Calculated properties

amorphous gallium zinc oxide with an atomic Ga:Zn ratio of 5:1, O atom (bonded to 3 Ga and 1 Zn; 3.34 Å from the defect) at an O vacancy holding one H (charge +1; as H on metal; the missing O was bonded to 3 Ga; nearest metals Ga at 1.8 Å, Ga at 1.8 Å, Ga at 2.0 Å, Zn at 2.9 Å and Ga at 3.0 Å); DFT (r2SCAN) (remark: not checked against measurements; a learned potential made the glass; without the cell's charged background, about 0.2 eV higher per unit of positive charge; with the core hole its sign may differ); initial-state contribution to the O 1s binding energy shift from the average over O atoms in the defect-free film -0.05 eV; defect-induced initial-state shift in the O 1s binding energy of the same atom 0.11 eV
amorphous InGaZnO4 of low density (5.53 g/cm³), O atom (neighbours In at 2.05 Å (which has 5 O), In at 2.08 Å (5 O), In at 2.13 Å (6 O); 2.53 Å from the defect) at an O vacancy with one H 2.7 Å away (charge -1; as H on metal; the missing O was bonded to 1 Ga and 2 Zn; the metals nearest to the vacant site are Ga at 1.4 Å, Zn at 1.8 Å, Ga at 2.9 Å, Zn at 3.4 Å and Ga at 3.7 Å); DFT (r2SCAN) (remark: not checked against measurements; a learned potential made the glass; metals trap two of the electrons, and in HSE06 such forms are almost never as stable as charge +1; without the cell's charged background, about 0.2 eV higher per unit of positive charge; with the core hole its sign may differ); initial-state contribution to the O 1s binding energy shift from the average over O atoms in the defect-free film -0.38 eV; defect-induced initial-state shift in the O 1s binding energy of the same atom -0.94 eV
amorphous In-Ga oxide (In:Ga = 2:1), O atom (bonded to 2 In and 1 Ga; 3.14 Å from the defect) at an O vacancy (charge +2; the missing O was bonded to 3 In; nearest metals In at 2.2 Å, In at 2.3 Å, In at 2.5 Å, In at 3.4 Å and In at 3.4 Å); DFT (r2SCAN) (remark: not checked against measurements; a learned potential made the glass; without the cell's charged background, about 0.2 eV higher per unit of positive charge; with the core hole its sign may differ); initial-state contribution to the O 1s binding energy shift from the average over O atoms in the defect-free film -0.17 eV; defect-induced initial-state shift in the O 1s binding energy of the same atom 0.54 eV
amorphous indium zinc oxide with an atomic In:Zn ratio of 2:1, O atom (bonded to 1 In and 2 Zn; 2.97 Å from the defect) at interstitial H (charge -1; as H on metal; nearest metals In at 1.8 Å, In at 1.9 Å, Zn at 2.9 Å, In at 3.0 Å and In at 3.2 Å); DFT (r2SCAN) (remark: not checked against measurements; a learned potential made the glass; usually not the lowest form at this charge; without the cell's charged background, about 0.2 eV higher per unit of positive charge; with the core hole its sign may differ); initial-state contribution to the O 1s binding energy shift from the average over O atoms in the defect-free film -0.27 eV; defect-induced initial-state shift in the O 1s binding energy of the same atom 0.03 eV
amorphous In-Ga oxide (In:Ga = 1:2), O atom (bonded to 1 In and 2 Ga; 2.79 Å from the defect) at an O vacancy holding one H (charge -1; as H on metal; the missing O was bonded to 2 In and 1 Ga; nearest metals Ga at 1.6 Å, In at 2.4 Å, In at 2.5 Å, Ga at 3.2 Å and Ga at 3.4 Å); DFT (r2SCAN) (remark: not checked against measurements; a learned potential made the glass; metals trap two of the electrons, and in HSE06 such forms are almost never as stable as charge +1; includes a lasting rearrangement of the glass; without the cell's charged background, about 0.2 eV higher per unit of positive charge; with the core hole its sign may differ); initial-state contribution to the O 1s binding energy shift from the average over O atoms in the defect-free film 0.10 eV; defect-induced initial-state shift in the O 1s binding energy of the same atom 0.33 eV
amorphous gallium zinc oxide with an atomic Ga:Zn ratio of 1:1, O atom (bonded to 1 Ga and 2 Zn; 3.72 Å from the defect) at interstitial H (charge +1; as a hydroxyl; nearest metals Ga at 2.4 Å, Ga at 2.5 Å, Zn at 2.8 Å, Zn at 2.8 Å and Ga at 3.0 Å); DFT (r2SCAN) (remark: not checked against measurements; a learned potential made the glass; without the cell's charged background, about 0.2 eV higher per unit of positive charge; with the core hole its sign may differ); initial-state contribution to the O 1s binding energy shift from the average over O atoms in the defect-free film -0.35 eV; defect-induced initial-state shift in the O 1s binding energy of the same atom 0.12 eV
amorphous mixed oxide of indium, gallium and zinc in the atomic proportions 2:1:3, O atom (bonded to 2 In, 1 Ga and 1 Zn; 2.22 Å from the defect) at interstitial H (charge +1; as a hydroxyl; nearest metals Zn at 2.4 Å, In at 2.5 Å, Zn at 2.7 Å, In at 2.7 Å and Ga at 3.0 Å); DFT (r2SCAN) (remark: not checked against measurements; a learned potential made the glass; includes a lasting rearrangement of the glass; without the cell's charged background, about 0.2 eV higher per unit of positive charge; with the core hole its sign may differ); initial-state contribution to the O 1s binding energy shift from the average over O atoms in the defect-free film 0.36 eV; defect-induced initial-state shift in the O 1s binding energy of the same atom -0.15 eV
amorphous indium zinc oxide with an atomic In:Zn ratio of 1:2, O atom (bonded to 1 In and 2 Zn; 3.14 Å from the defect) at an O vacancy (charge 0; the missing O was bonded to 1 In and 2 Zn; nearest metals Zn at 1.6 Å, Zn at 1.6 Å, In at 1.9 Å, Zn at 3.3 Å and Zn at 3.4 Å); DFT (r2SCAN) (remark: not checked against measurements; a learned potential made the glass; with the core hole its sign may differ); initial-state contribution to the O 1s binding energy shift from the average over O atoms in the defect-free film -0.27 eV; defect-induced initial-state shift in the O 1s binding energy of the same atom -0.04 eV